Computed values

| Formula | System | Functional | Remark | Infrared intensity (per cell, field normal to the surface) [km/mol] |
|---|---|---|---|---|
| Q³ α-cristobalite SiO₂(101) surface (4.9 SiOH nm⁻²) | band of the bend of OH bonded to Si (2 modes per cell) at the reacting site before the step O-HfI3* + H2S → O-HfI2(SH)* + HI (earlier: HfI4 binds at O-H and loses I as HI), computational cell 1.6 nm² in area | r²SCAN+rVV10 | not checked against measurements | 120 |